BaF2 (Fm-3m, No. 225), fluorite-type structure, in shear on (111) along [11-2], other stresses relaxed
functional: DFT (r2SCAN)
remark: past the first instability in r2SCAN
separation of the neighboring fluorine atoms pulled apart most when sheared to 28% strain: 3.351 Å
separation of the neighboring fluorine atoms pulled apart most when sheared to 31.5% strain: 3.373 Å
separation of the neighboring fluorine atoms pulled apart most when sheared to 35% strain: 3.437 Å

alpha-Al2O3 (R-3c), La on Al's site next to a vacancy of O, charge -1, spin 1/2, about C1 symmetry, nucleus: O with 3 Al at 1.79 to 1.90 Å and 1 La at 2.45 Å, 2.45 Å from the atom with the most spin
functional: DD-PBE0 on HSE06 geometries
isotropic hyperfine parameter a for ¹⁷O: -33.1 MHz
anisotropic ¹⁷O hyperfine coupling constant b (A∥ = a + 2b): -5.36 MHz
¹⁷O quadrupolar coupling constant CQ: 2.85 MHz
spin-up minus spin-down electron count in the atom's Voronoi cell: 0.050 electrons

low-cristobalite SiO2(101) (single-silanol coverage: 4.9 nm⁻²), band of the twist of CH2 bonded to two C (mixed with the bend of CH bonded to two C and Ir; the lower in wavenumber of 2 such; one mode per cell) at the reacting site after the step O-H* + Ir(MeCp)(chd) → O-Ir(chd)* + MeCpH (chd = 1,3-cyclohexadiene), 1.6 nm² cell
functional: DFT (PBEsol)
remark: not checked against measurements; the product may have lower forms
IR band intensity per simulation cell (electric field along the surface normal): 0.2 km/mol

perovskite-type SrTiO3/CaTiO3 superlattice with (001) interfaces, 3 and 1 cation planes in turn, stress-free, space group Pmc21, pseudocubic axes a ≤ b
functional: PBEsol on r2SCAN+rVV10 geometries
remark: not checked against measurements
average Born effective charge of Ti along the a axis: 6.88 e
average Born effective charge of Ti along the b axis: 6.88 e
site-averaged BEC of Ti along c: 7.07 e
average Born effective charge of O along the a axis: -3.14 e
average Born effective charge of O along the b axis: -3.14 e
site-averaged BEC of O along c: -3.19 e

one Se atom on free-standing graphene with a divacancy whose 4 rim atoms each carry one H
functional: r2SCAN+rVV10
remark: barely checked against measurements; a lower state that displaces an atom of the sheet isn't counted
Eb (most stable site, vs. free atom, positive when bound): 1.15 eV

Al3Ru2 (I4/mmm, No. 139), vacancy-mediated migration of Rh, starting from Rh on Al's site and a vacancy of Al, whose lowest pair has Rh moved to Ru's site
functional: RPBE on r2SCAN geometries
remark: not checked against measurements; the host rearranges differently round the pair and the lone vacancy
solute–vacancy binding energy (positive = attractive): 0.70 eV

intermediate in the aqueous cleavage of the Hf-N bond of HfF3-NH2 (a cluster model of the oxidised surface of a nitride of Hf) by HCl, 3 further explicit waters, etchant at 1 mol/L, its parts already together, a path on which the metal first binds the new group; at this point: with the bond whole and a new group other than water on the metal
functional: ωB97M-V/SMD//B3LYP-D4
bond order (Wiberg) of the Hf–N linkage to the departing fragment: 0.36
partial charge on the central Hf from IAO population analysis: 1.74 e
net atomic charge of the leaving N from IAO population analysis: -0.80 e

amorphous Ga2O3 (a-Ga2O3), O atom (bonded to 3 Ga; 3.46 Å from the defect) at an O vacancy (charge +2; the missing O was bonded to 4 Ga; nearest metals Ga at 2.1 Å, Ga at 2.2 Å, Ga at 2.3 Å, Ga at 2.5 Å and Ga at 3.4 Å)
functional: HSE06 on r2SCAN geometries
remark: such values missed their lab check; a learned potential made the glass
electric quadrupole coupling constant C_Q of the O-17 nucleus: 6.12 MHz